Computed values

* Ge2STe [Pmc21]: r2SCAN+rVV10 reciprocal of the direction-averaged inverse hole effective mass 1.320 m_e
* AlGeTe3 [P-31m]: PBEsol+D3(BJ) reciprocal of the direction-averaged inverse hole effective mass 0.316 m_e
* Cd$_5$SeTe$_4$ [I$\bar{4}$m2, tetragonal]: DFT (LDA) reciprocal of the direction-averaged inverse hole effective mass 0.095 m_e
* PbN₃Br [Pnma]: DFT (r2SCAN) reciprocal of the direction-averaged inverse hole effective mass 0.774 m_e
* Mg$_2$Zn$_3$Se$_4$Te [R3m, rhombohedral]: DFT-PBEsol reciprocal of the direction-averaged inverse hole effective mass 0.402 m_e, modulus of rigidity (Hill average) 18.16 GPa, E$_{VRH}$ 48.88 GPa, stiffness matrix element C11 84.09 GPa, stiffness matrix element C12 37.50 GPa
* HfZrSnS$_6$ [R3, rhombohedral]: optB88-vdW reciprocal of the direction-averaged inverse hole effective mass 0.946 m_e
* CsK$_2$Br$_3$ [P$\bar{3}$m1, trigonal]: EV93 reciprocal of the direction-averaged inverse hole effective mass 1.796 m_e
* Mg3Sc2SiO8 [Cm]: SCAN+rVV10 reciprocal of the direction-averaged inverse hole effective mass 2.174 m_e
* Cd$_2$HgSSe$_2$ [Cmc2$_1$, orthorhombic]: DFT (r2SCAN) reciprocal of the direction-averaged inverse hole effective mass 0.234 m_e
* K2Pb2AsSb [P3m1]: DFT (LDA) (remark: doubtful: the gap is so narrow that the bands may be inverted) reciprocal of the direction-averaged inverse hole effective mass 0.368 m_e
* Ag$_4$Hg$_2$Sn$_2$Se$_3$S$_5$ [P1, triclinic]: DFT (r2SCAN) (remark: doubtful: the gap is so narrow that the bands may be inverted) reciprocal of the direction-averaged inverse hole effective mass 0.160 m_e
* Zr$_4$O$_4$Te$_3$S [I4mm, tetragonal]: rev-vdW-DF2 (remark: doubtful) reciprocal of the direction-averaged inverse hole effective mass 0.364 m_e
* ThNAt [P4/nmm, tetragonal], two-dimensional structure, 1-layer-thick film: rVV10 reciprocal of the direction-averaged inverse hole effective mass 0.399 m_e
* AlSiO$_3$ [P$\bar{3}$1m, trigonal]: TASK reciprocal of the direction-averaged inverse hole effective mass 0.889 m_e
* Ba$_6$Au$_3$SbAs$_2$ [Immm, orthorhombic]: DFT (r2SCAN) (remark: doubtful) reciprocal of the direction-averaged inverse hole effective mass 0.597 m_e
* La2Sc2O4SeS [Amm2]: DFT (r2SCAN) (remark: doubtful) reciprocal of the direction-averaged inverse hole effective mass 0.669 m_e
* Al4SeS3Cl4 [P3m1]: PBEsol+D3 (remark: doubtful) reciprocal of the direction-averaged inverse hole effective mass 1.472 m_e
* PbHg$_3$Se$_4$ [Pmn2$_1$, orthorhombic]: vdW-DF2 reciprocal of the direction-averaged inverse hole effective mass 0.977 m_e
* W$_4$MoS$_6$Te$_4$ [Cm, monoclinic], two-dimensional structure, 1-layer-thick film: DFT (LDA) reciprocal of the direction-averaged inverse hole effective mass 5.069 m_e
* BaSrPBr [R3m, rhombohedral]: DFT (r2SCAN) (remark: doubtful) reciprocal of the direction-averaged inverse hole effective mass 1.759 m_e
* AgBSe$_2$ [P$\bar{1}$, triclinic], two-dimensional structure, 2-layer-thick film: DFT (LDA) reciprocal of the direction-averaged inverse hole effective mass 1.546 m_e
* Bi5SbS4Te5 [Cm], sheet, 2 layers: r2SCAN+D3(BJ) (remark: doubtful) reciprocal of the direction-averaged inverse hole effective mass 2.116 m_e
* Pb3Se2Br2 [P-1]: DFT (r2SCAN) reciprocal of the direction-averaged inverse hole effective mass 0.386 m_e
* K$_3$NaO$_2$ [P$\bar{3}$m1, trigonal]: hybrid DFT (HSE06) (remark: doubtful) reciprocal of the direction-averaged inverse hole effective mass 5.994 m_e